With optB88-vdW//rev-vdW-DF2, we obtain for the reaction CH3CHCH2N(CH3)CH3* → CH3CHCHN(CH3)CH3* + H* on Al/Cu-terminated θ-CuAl2(101) (remark: the same calculation in rev-vdW-DF2 missed its lab check) a forward barrier Ea,fwd, referenced to the adsorbed reactant of 1.17 eV.

Calculations on N on O's site next to Sr on Hf's site in HfO2 (Pca21) (charge 0, spin 1/2, on the O site with 3 Hf at a mean 2.10 Å, about C1 symmetry, nucleus: O with 3 Hf at 2.06 to 2.15 Å, 2.65 Å from the atom with the most spin) with PBEsol on HSE06 geometries (remark: the electron may be partly the host's own) yield an isotropic part of the ¹⁷O hyperfine tensor of -10.8 MHz, an anisotropic ¹⁷O hyperfine coupling constant b (A∥ = a + 2b) of -6.88 MHz, a ¹⁷O quadrupolar coupling constant CQ of 2.15 MHz and a site spin magnetisation (Voronoi-cell integration) of 0.043 electrons.

With PBEsol on HSE06 geometries, we obtain for a complex of a substitutional Au dopant and an interstitial Cr atom (Au_{Si}–Cr_{i}) in diamond cubic Si (Fd-3m, no. 227) (charge -1, spin 2, about Cs symmetry, nucleus: Si with 4 Si at 2.32 to 2.42 Å and 1 Cr at 2.51 Å, 2.51 Å from the atom with the most spin) (remark: not a gapped ground state in this method; sensitive to the k-mesh; the isotropic part lacks core polarization) an isotropic hyperfine constant a(²⁹Si) of 5.95 MHz and a b(²⁹Si) (A∥ = a + 2b) of 1.29 MHz.

Calculations on a complex of a substitutional Mg impurity at the Si site and an interstitial Li atom (Mg_{Si}–Li_{i}) in low quartz (SiO2) (most stable geometry for each charge state) with HSEsol (remark: not checked against measurements) yield a lowest principal value of the force dipole tensor at defect charge q = -1, Fermi level at the top of the valence band (positive when it dilates the crystal) of 1.7 eV, an intermediate principal component of the defect elastic dipole in charge state -1, Fermi energy at the valence-band maximum, positive for a defect that expands the host of 1.7 eV and a P_max(q = -1, EF = E_VBM), largest eigenvalue of the elastic dipole tensor (positive = expansion) of 10.4 eV.

With HSE06, we obtain for interstitial O near the interface of amorphous SiO2 on amorphous InGaZnO4 (model 2) (6.3 Å into the amorphous InGaZnO4 from interface 2, bonded to 1 Ga + 1 In + 1 Zn at charge +2, bonded to 1 Ga + 1 In + 1 Zn at charge -2) (remark: one site in one model; the glass itself may hold the carrier; the defect moves or rebonds away from this site; not converged with the cell's size; its depth differs with its charge; this method missed its lab check) a (0/-2) charge transition level above the VBM of amorphous InGaZnO4 of 1.73 eV, a (0/-2) charge transition level below the CBM of amorphous InGaZnO4 of 0.89 eV, a (0/-2) charge transition level above the VBM of amorphous SiO2 of 2.49 eV and a (0/-2) charge transition level below the CBM of amorphous SiO2 of 4.99 eV.

With optB88-vdW//rev-vdW-DF2, we obtain for the reaction RuCp2* → Ru(cyclo[CCHCHCHCH])(Cp)* + H* on Ru(10-15) precovered with 8.9 CO per nm² (A = 1.69 nm²) (remark: the same calculation in rev-vdW-DF2 missed its lab check on clean surfaces' barriers; it binds differently on the clean surface) a ΔEa,app (covered − clean), with gas-phase reference states of 2.64 eV.

Calculations on gaseous SiH3(NH2) (name: aminosilane) with binary-encounter-Bethe (BEB) theory on G0W0 levels//ωB97X-D3(BJ) (remark: not checked against measurements) yield an incident electron energy at maximum ionization cross section of 68 eV.

With r²SCAN with half a core hole, we obtain for an O atom (neighbours Ga at 1.86 Å (which has 4 O), Ga at 2.08 Å (4 O), In at 2.13 Å (5 O), In at 2.47 Å (6 O); 2.46 Å from the defect) at an O vacancy (charge 0; the missing O was bonded to 1 In and 2 Ga; nearest metals In at 1.8 Å, Ga at 1.8 Å, Ga at 2.7 Å, Ga at 3.0 Å and In at 3.6 Å) in amorphous In-Ga oxide (In:Ga = 2:1) (1 eV broadening, energy scale calibrated to ZnO's measured peak) (remark: such values missed their lab check; a learned potential made the glass; the structure isn't a minimum in HSE06; it may ionize in a larger cell) a leading-edge position of the O K-edge XAS at σ_abs = 0.25 Mb of 531.61 eV, an absorption-weighted mean photon energy ⟨E⟩ at the O K edge from 528 to 548 eV of 538.63 eV, an energy of the 1st of 4 peaks in the oxygen K-edge X-ray absorption spectrum of 533.4 eV, an O K-edge absorption peak energy (2nd of 4 peaks) of 535.6 eV, an O K-edge XANES peak position (peak 3 of 4) of 538.2 eV and an energy of the 4th of 4 peaks in the oxygen K-edge X-ray absorption spectrum of 540.4 eV.

With HSE06, we obtain for Pb on Cd's site in zinc-blende CdS (F-43m) a full width at half maximum of the emission band at 300 K for electron capture at charge +1 of 0.41 eV.

With r2SCAN, we obtain for Cl on S's site next to Nb on Mo's site in 2H-MoS2 (P63/mmc) (2H polytype, at the measured lattice, charge 0, atom: Cl with 2 Mo at 2.47 Å, 1 Nb at 2.50 Å and 5 S at 3.17 to 3.19 Å, part of the defect) a ground-state q_Bader(Cl) of -0.54 e.

With rev-vdW-DF2, we obtain for the band of the rock of CH3 bonded to In (the highest in wavenumber of 3 such; one mode per cell) at the reacting site after the step InMe3 → InMe2* + Me* on clean Rh(111) (simulation cell of 1.0 nm²) (remark: such values missed their lab check in r2SCAN+rVV10; the product may have lower forms) a harmonic frequency ω of 697 cm^-1.

Calculations on the band of the symmetric Cu-O stretch of O bonded to three Cu (mixed with the antisymmetric Ru-O stretch of O bonded to three Cu and Ru; one mode per cell) at the reacting site after the step RuO4 → RuO3* + O* on clean Cu(111) (simulation cell of 0.9 nm²) with rev-vdW-DF2 (remark: such values missed their lab check in r2SCAN+rVV10; the product may have lower forms) yield a harmonic frequency ω of 512 cm^-1.

With r²SCAN with a full core hole, we obtain for an O atom (neighbours Zn at 1.84 Å (which has 3 O), Zn at 1.96 Å (4 O), Zn at 1.96 Å (4 O), Zn at 2.21 Å (5 O)) in amorphous indium zinc oxide with an atomic In:Zn ratio of 1:5 (pristine, quenched model 6, 1 eV broadening, energies calibrated against the measured ZnO peak) (remark: such values missed their lab check; a learned potential made the glass) a leading-edge position of the O K-edge XAS at σ_abs = 0.25 Mb of 531.84 eV, an absorption-weighted mean photon energy ⟨E⟩ at the O K edge from 528 to 548 eV of 539.01 eV, an energy of the 1st of 2 peaks in the oxygen K-edge X-ray absorption spectrum of 534.4 eV and an O K-edge absorption peak energy (2nd of 2 peaks) of 544.1 eV.

With rev-vdW-DF2, we obtain for the reaction Al(N(CH3)2)2(hfac)* → Al(N(CH3)2)(hfac)* + N(CH3)2* on Al/Cu-terminated η2-CuAl(001) (axes b < c < a) (hfac: hexafluoroacetylacetonate) (remark: this method puts whole depositions too far uphill) a reaction energy relative to isolated adsorbed species, without coadsorbate interactions of -0.20 eV.

Calculations on a Si atom (in Cl3Si; bonded to 3 Cl, and to O of the surface) of the adsorbed product of the step Si2Cl6 → SiCl3* + SiCl3* (SiCl3 = trichlorosilyl) on clean rutile TiO2(110) (coverage = 0.87/nm2) with r²SCAN ΔSCF on r²SCAN+rVV10 geometries (remark: not checked against measurements; the product may have lower forms) yield a Si 2p3/2 XPS chemical shift referenced to the Si atom bonded to Si and 3 Cl in the free Si2Cl6 molecule of -0.37 eV, an initial-state contribution to the Si 2p3/2 core-level shift relative to Si bonded to 3 Cl and Si in gas-phase Si2Cl6 of 0.51 eV and a ΔBE_final-state(Si 2p3/2) vs. Si bonded to 3 Cl and Si in Si2Cl6(g) of -0.88 eV.

With ωB97X-D3(BJ), we obtain for the Nb(N(CH3)2)4(SiH3) + SiH3N(CH3)2 product channel of the gas-phase Nb(N(CH3)2)5 + Si2H6 reaction a d(Nb-N) for the reacting bond of reactant 1 of 2.03 Å, a Mayer bond index for the Nb-N bond that reacts in the first reactant of 0.93, a q_Hirshfeld(Nb) in the first reactant of 0.85 e, a bond length r(Si–Si) for the reacting bond of reactant 2 of 2.33 Å, a Mayer bond order for the Si-Si bond of the second reactant that undergoes reaction of 0.95 and a Hirshfeld stockholder charge on the Si atom where the second reactant reacts of 0.2 e.